First-principles data

Q: What does DFT-r2SCAN give for Li at the Zr position in ZrSiO4 (I41/amd, tetragonal)?
A: The Bader charge of the Li atom in charge state 0 is 0.91 e, the Bader charge of the Li atom in charge state -1 is 0.92 e and the Bader charge of the Li atom in charge state -3 is 0.93 e.

Task: estimate the HSE06 on r²SCAN geometries result for an H atom (neighbours Zn at 1.64 Å (which has 4 O), Zn at 1.78 Å (4 O); nearest O at 2.44 and 2.48 Å) at an O vacancy holding one H (charge -1; as H on metal; the missing O was bonded to 3 Ga and 1 Zn; nearest metals Ga at 1.5 Å, Ga at 1.8 Å, Zn at 2.2 Å, Ga at 2.4 Å and Zn at 3.4 Å) in non-crystalline In–Ga–Zn oxide with [In]:[Ga]:[Zn] = 1:4:1 (remark: such values missed their lab check, which had only other elements; a learned potential made the glass; it may ionize in a larger cell; metals trap two of the electrons, and in HSE06 such forms are almost never as stable as charge +1).
Answer: C_Q (e²qQ/h) of ²H 0.049 MHz and electric field gradient asymmetry parameter 0.69

Task: estimate the DFT-r2SCAN result for an O atom (bonded to 3 In; 3.58 Å from the defect) at interstitial H (charge -1; as a hydroxyl; nearest metals Ga at 2.4 Å, In at 2.5 Å, In at 2.7 Å, In at 2.9 Å and In at 3.0 Å) in amorphous In-Ga oxide (In:Ga = 2:1) (remark: not checked against measurements; a learned potential made the glass; the structure isn't a minimum in HSE06; it may ionize in a larger cell; metals trap two of the electrons, and in HSE06 such forms are almost never as stable as charge +1; without the cell's charged background, about 0.2 eV higher per unit of positive charge; with the core hole its sign may differ).
Answer: initial-state O 1s binding energy relative to the average for oxygen in the defect-free film -0.09 eV and O 1s binding energy shift in the initial-state approximation, relative to the same atom without the defect 0.18 eV

Q: What does DFT-r2SCAN give for an O atom (bonded to 1 In, 1 Ga and 1 Zn; 3.53 Å from the defect) at interstitial H (charge -1; as a hydroxyl; nearest metals Ga at 2.4 Å, Zn at 2.4 Å, In at 2.5 Å, In at 2.8 Å and Ga at 3.3 Å) in amorphous phase of InGaZnO4 (3 K/ps quench) (remark: such values missed their lab check; a learned potential made the glass; it may ionize in a larger cell; metals trap two of the electrons, and in HSE06 such forms are almost never as stable as charge +1; includes a lasting rearrangement of the glass)?
A: The electric quadrupole coupling constant C_Q of the O-17 nucleus is 3.57 MHz and the electric field gradient asymmetry parameter is 0.54.

Task: estimate the DFT-HSE06 result for the Hf-Be pair (Hf_Al–Be_Al) in AlN (charge -1, spin 1/2, about C1 symmetry, nucleus: N with 4 Al at 1.87 to 1.90 Å, 3.5 Å from the atom with the most spin).
Answer: ¹⁴N principal hyperfine coupling constant (smallest in magnitude) 17.0 MHz, ¹⁴N principal hyperfine coupling constant (middle by magnitude) 17.0 MHz, A(¹⁴N) principal value (largest in magnitude) 20.7 MHz and core spin-polarisation contribution to the ¹⁴N Fermi contact term -0.80 MHz

Task: estimate the HSE06 on r²SCAN geometries result for an In atom (with a share of the trapped electrons; neighbours O at 2.12, 2.14, 2.21, 2.21 and 2.38 Å; nearest metal In at 2.81 Å; 4.39 Å from the defect) at interstitial H (charge -1; as a hydroxyl; nearest metals In at 2.4 Å, In at 2.5 Å, In at 2.6 Å, Zn at 2.6 Å and In at 2.9 Å) in In-Zn-O in the amorphous phase (In:Zn at. ratio 2:1) (remark: such values missed their lab check, which had only other elements; a learned potential made the glass; the structure isn't a minimum in HSE06; it may ionize in a larger cell; metals trap two of the electrons, and in HSE06 such forms are almost never as stable as charge +1; includes a lasting rearrangement of the glass).
Answer: indium-115 quadrupolar coupling C_Q 132 MHz and electric field gradient asymmetry parameter 0.20

Q: What does DFT-r2SCAN give for a Zn atom (bonded to 4 O at 1.97 to 2.04 Å) in amorphous In-Ga-Zn oxide (In:Ga:Zn = 3:2:1) (defect-free, quenched sample 8) (remark: such values missed their lab check; a learned potential made the glass)?
A: The C_Q (e²qQ/h) of ⁶⁷Zn is -19.3 MHz and the electric field gradient asymmetry parameter is 0.51.

Q: What does r²SCAN on HSE06 geometries give for the Y-Ti pair (Y_Hf–Ti_Hf) in ordered Hf0.5Zr0.5O2 (Pc, monoclinic) (polar orthorhombic phase, Hf and Zr in alternate (001) planes, charge 0, spin 1/2, about C1 symmetry, nucleus: O with 1 Ti at 1.87 Å, 1 Zr at 2.25 Å and 1 Y at 2.55 Å, 2.26 Å from the atom with the most spin) (remark: a lower, rearranged state exists)?
A: The ¹⁷O quadrupole coupling constant is -5.17 MHz and the net spin within the atom's Voronoi cell is 0.363 electrons.

Q: What does PBEsol + harmonic transition-state theory on rescaled r²SCAN geometries and vibrations give for diffusion of interstitial Ar in Ni2Si (Pnma, orthorhombic) (Ar sitting on an Si site, Si displaced, lowest-diffusivity direction, parallel to [001]) (remark: not checked against measurements; the whole cell distorts with the interstitial, so it may depend much on the cell's size; the small cell strains the interstitial, raising its energy; the small cell strains the saddle, raising its energy; one hop wasn't confirmed by a DFT saddle, so a barrier may be higher; a lower path may have been missed; most of the impurity would be trapped at vacancies, so a measured diffusivity would be lower; reaching this path from the most stable site may cost more)?
A: The base-10 logarithm of the diffusivity D (m²/s) at 100 °C is -19.9, the base-10 logarithm of the diffusivity D (m²/s) at 400 °C is -14.1, the base-10 logarithm of the diffusivity D (m²/s) at 800 °C is -11.4, the effective activation energy of diffusivity, −kB d(ln D)/d(1/T), at 400 °C is 0.95 eV and the log10 of the diffusion pre-exponential factor D0 (m²/s) at 400 °C is -6.9.

Task: estimate the r²SCAN+rVV10//rev-vdW-DF2 result for a SiH3N(CH3)2 adsorbate on Si-terminated NbSi2(10-12) bearing 16.3 F atoms nm⁻² (surface cell area 1.53 nm²) (remark: the same calculation in rev-vdW-DF2 missed its lab check on clean surfaces; the surface itself rearranges; it may split as it lands; an adsorbed state may be short-lived; the layer has a lower arrangement that the search missed; may include a further rebuilding of the surface; it binds differently on the clean surface).
Answer: change in E_ads with respect to the pristine surface (positive = less strongly bound) 1.31 eV

Q: What does LAK on r²SCAN geometries give for a Ga atom (neighbours O at 1.88, 1.96, 1.97 and 1.98 Å; H at 1.66 Å; nearest metal Zn at 2.91 Å; 1.66 Å from the defect) at an O vacancy holding one H (charge +1; as H on metal; the missing O was bonded to 1 In, 2 Ga and 1 Zn; nearest metals Ga at 2.0 Å, Zn at 2.1 Å, In at 2.3 Å, Ga at 2.4 Å and Ga at 3.4 Å) in non-crystalline In–Ga–Zn oxide with [In]:[Ga]:[Zn] = 2:3:1 (remark: such values missed their lab check; a learned potential made the glass; includes a lasting rearrangement of the glass)?
A: The ⁷¹Ga quadrupole coupling C_Q (eQV_zz/h) is 20.1 MHz and the electric field gradient asymmetry parameter is 0.77.

Q: What does PBEsol ΔSCF on r²SCAN+rVV10 geometries give for an O atom (bonded to C, and to 2 Mo of the surface) of intact adsorbed COS on clean (110) surface of molybdenum (surface concentration Γ = 0.89 nm⁻²) (remark: not checked against measurements; partly dissociated, with a bond stretched by over 18%; at best metastable, as a reacted form is lower)?
A: The O 1s binding energy shift relative to O bonded to C in gas-phase COS (work function of the adsorbate-free surface added) is -4.26 eV.

Task: estimate the optB86b-vdW on r²SCAN geometries result for K migration by the vacancy mechanism in TiC (Fm-3m) (on Ti's site, paired with a vacancy of Ti) (remark: the same calculation in r2SCAN missed its lab check; an upper bound; a lower path may be missing).
Answer: activation energy of diffusion at a fixed vacancy concentration 0.72 eV

Task: estimate the r²SCAN+rVV10 result for the reaction Zr-O + CH3OH → Zr-OCH3 + H-O of one molecule with one Zr-O bond in vitreous ZrO2 (at one representative 2.38 Å Zr–O bond, attacked Zr coordinated by 6 O, leaving O by 4 Zr at 86°, 92° and 92° to that bond) (remark: a learned potential made the glass; other bonds change too; the molecule splits at another bond first).
Answer: ZPE correction to the reaction energy (from the gas-phase molecule and pristine glass) 0.16 eV

Q: What does transition-state theory with Eckart tunneling on PW6B95-D3(BJ)//ωB97X-D3(BJ) give for the gas-phase reaction SiClI2CH3 + HI → SiClI3 + CH4 (remark: the same calculation in ωB97M-V missed its lab check on rates)?
A: The decadic logarithm of the reaction rate constant in cm³ per molecule per second at 100 °C in the high-pressure limit is -42.5, the decadic logarithm of the reaction rate constant in cm³ per molecule per second at 200 °C in the high-pressure limit is -36.5, the decadic logarithm of the reaction rate constant in cm³ per molecule per second at 300 °C in the high-pressure limit is -32.6 and the decadic logarithm of the reaction rate constant in cm³ per molecule per second at 400 °C in the high-pressure limit is -29.9.

Q: What does PBEsol on r²SCAN geometries give for a single interstitial Mo atom in a-TeO2 (q = +5, EF = Eg/2 above the VBM, average of the lowest-energy sites of all cells) (remark: not checked against measurements; a learned potential made the glass)?
A: The solution energy relative to bulk Mo is -0.71 eV and the solution energy (atomic Mo reference) is -7.83 eV.

Q: What does DFT-r2SCAN give for an O atom (bonded to 3 Ga at 1.85 to 2.00 Å) (the higher in coupling of 2 such) in amorphous-phase Ga2O3 (quenched structure 5, no defects) (remark: such values missed their lab check; a learned potential made the glass)?
A: The electric quadrupole coupling constant C_Q of the O-17 nucleus is 6.26 MHz and the electric field gradient asymmetry parameter is 0.14.

Q: What does HSE06 on r²SCAN+rVV10 geometries give for a GaSe multilayer of 4 layers stacked AbbA-CaaC-BccB-CbbC (registry given bottom first, anions in caps) (remark: not checked against measurements)?
A: The calculated energy gap is 2.1 eV.

Task: estimate the r²SCAN+rVV10 result for the reaction O-In(acac)2* + H2O → O-In(OH)(acac)* + Hacac (co-reactant's ligand exchange; following O-H* + In(acac)3 → O-In(acac)2* + Hacac; the grafted In is bonded to one O and one OH of the surface) on OH-terminated α-cristobalite SiO2(101) with 4.9 OH nm⁻² as single silanols (1.63 nm² supercell).
Answer: top of the slab's occupied states referenced to vacuum before the step -6.12 eV, vacuum-referenced LUMO level of the slab prior to the reaction -2.42 eV, outward dipole moment of the cell at the transition state relative to the unreacted surface 0.44 e Å and Hirshfeld charge on the reacting In atom in the transition state 0.66 e

Task: estimate the r²SCAN+rVV10//rev-vdW-DF2 result for atomic O adsorbed on Al/Rh-terminated RhAl(110) precovered with 5.9 O per nm² (1.01 nm² cell) (remark: the same calculation in rev-vdW-DF2 missed its lab check on clean surfaces).
Answer: reaction energy of formation from gaseous H2O and gaseous H2 -0.63 eV and change in E_ads with respect to the pristine surface (positive = less strongly bound) -0.04 eV

Q: What does r²SCAN+rVV10//rev-vdW-DF2 give for TiF4 adsorbed on the N(CH3)2-precovered, Si-terminated C54-TiSi2(111) surface (3.7 N(CH3)2/nm²) (surface cell area 1.36 nm²) (remark: the same calculation in rev-vdW-DF2 missed its lab check on clean surfaces)?
A: The energy of adsorption (negative = exothermic) is -0.40 eV and the change in E_ads with respect to the pristine surface (positive = less strongly bound) is -0.12 eV.

Task: estimate the DFT-HSE06 result for an N dangling bond (backed by three Ga) near the interface of Si3N4 on GaN(1-100) (0.8 Å into the GaN from interface 1, Fermi level at the VBM of GaN, against H2 molecules) (remark: one site in one model; the carrier is trapped on other atoms nearby; not checked against measurements).
Answer: defect formation energy at charge 0, measured from the H-passivated configuration of the site 2.51 eV

Q: What does PBEsol + non-self-consistent spin-orbit coupling on rescaled r²SCAN geometries give for a self-supporting film (orientation (0001), thickness 1.3 nm) of TaN (P-6m2, hexagonal) (9 atomic layers thick, Ta-terminated top and bottom, top side covered with 6.7 ordered H adatoms per nm², current in the [11-20] direction at 300 K) (remark: not checked against measurements; a slightly lower magnetic state may exist)?
A: The G_ball/W (ΔEF = -0.2 eV) is 5.81 G₀/nm, the G_ball/W (ΔEF = -0.1 eV) is 5.31 G₀/nm, the G_ball/W (ΔEF = +0.1 eV) is 4.39 G₀/nm and the G_ball/W (ΔEF = +0.2 eV) is 4.29 G₀/nm.

Q: What does HSE06 on r²SCAN geometries give for an O atom (bonded to 4 In; 2.77 Å from the defect) at an O vacancy (charge 0; the missing O was bonded to 4 In; nearest metals In at 1.8 Å, In at 2.0 Å, In at 2.4 Å, In at 2.6 Å and In at 3.3 Å) in amorphous In-Ga oxide (In:Ga = 3:1) (remark: such values missed their lab check; a learned potential made the glass; it may ionize in a larger cell)?
A: The electric quadrupole coupling constant C_Q of the O-17 nucleus is 3.21 MHz.